Simulation summary

Calculations on the NV⁻ center in 3C-SiC with Ge at a side site under (+0.8, +0.8, 0)% strain with VASP (PBE) yield a zero-field splitting D of 1649 MHz, an A$_{iso}$(¹³C, C1) of 50.6 MHz and a dipolar coupling constant b for ¹³C on site C1 of 22.1 MHz.
Calculations on the negatively charged NV center in diamond at a strain of (+2%, +2%, −1%) with VASP (PBE) yield a zero-field splitting D of 2620 MHz, a rhombic zero-field splitting parameter E of 0.309 MHz, an A$_{iso}$(¹³C, C1) of 86.9 MHz and a dipolar coupling constant b for ¹³C on site C1 of 26.3 MHz.
Calculations on OV⁰ in 3C-SiC with cap Ge and side C at (−2, −2, +2)% strain with VASP (PBE) yield a zero-field splitting D of 1797 MHz, a rhombic zero-field splitting parameter E of 521 MHz, an A$_{iso}$(¹³C, C1) of 46.0 MHz and a dipolar coupling constant b for ¹³C on site C1 of 29.2 MHz.